DFT results

compound & symmetry & system & method & remark & highest phonon wavenumber at q = 0 (without LO–TO splitting) [cm^-1] \\
\hline
Zr2AgAl & P4/mmm & +0.5% uniaxial strain along [110] & r2SCAN & without LO-TO splitting & 301 \\
ScNaS2 & R-3m & - & r2SCAN & without LO-TO splitting & 369 \\
TiPtAl2 & #225 & - & EAM (force field) & without LO-TO splitting & 245 \\
Hf2TaAlC4 & #47 & - & PBEsol & without LO-TO splitting & 720 \\
2H-NbSe2 & - & +4.5% biaxial strain parallel to (0001), zero out-of-plane strain & LDA & without LO-TO splitting & 262 \\
Au2HgSiS2Se2 & #5 & - & HSE06 & without LO-TO splitting & 497 \\
ZrRuSe & #216 & fixed ZrRuTe cell & r2SCAN & without LO-TO splitting & 172 \\
NbWTa2Si4 & #25 & - & PBEsol & doubtful: it relaxed to a cell whose proportions differ from the given one's by over 8%; without LO-TO splitting & 425 \\
V5Ni & #65 & - & HSE06 & without LO-TO splitting & 311 \\
Ti3Fe2Zn & P4/mmm & at 7.5 GPa & HSE06 & without LO-TO splitting & 387 \\
TiSi2S6 & P-31m & - & MACE-MPA-0 (machine-learned potential) & without LO-TO splitting & 308 \\
inverse perovskite Ti3InN & - & uniaxial strain ∥ [001]: +4.5%, transverse dimensions constant & LDA & without LO-TO splitting & 603 \\